DFT results

With PBEsol+D3(BJ), we obtain for BaSr3In4As2P2 (I4mm) (1 + 1 superlattice) (remark: doubtful: it includes the strain energy of another functional's geometry) an E_f of -0.7 eV per atom.

With PBEsol, we obtain for Cr6CuPt (P-4m2) (2 + 2 superlattice) an E_f of 0.1 eV per atom.

With PET-MAD-S 1.6+D3(BJ) (machine-learned potential), we obtain for As1 P1 Rb2 Zn2 (#187) (superlattice with a 1 + 1 repeat) an E_f of -0.6 eV per atom.

Calculations on Ag1 Au1 Ba2 In1 (#59) (superlattice with a 2 + 2 repeat) with PBEsol yield an E_f of -0.5 eV per atom.

With PET-OMat-S (machine-learned potential), we obtain for UCo2Pt2Sn (P-4m2) (2 + 2 superlattice) an E_f of -0.3 eV per atom.

Calculations on Al3 Hf4 In3 Os2 (#164) (superlattice with a 2 + 2 repeat) with PET-OMAD-S (machine-learned potential) yield an E_f of -0.3 eV per atom.

Calculations on Ag1 Mg1 P1 (#129) with AM05 (remark: doubtful: it includes the strain energy of another functional's geometry) yield an E_f of -0.3 eV per atom.

Calculations on Al1 Au2 Ga4 In1 La2 (#25) (superlattice with a 2 + 2 repeat) with MACE-MPA-0 (machine-learned potential) yield an E_f of -0.6 eV per atom.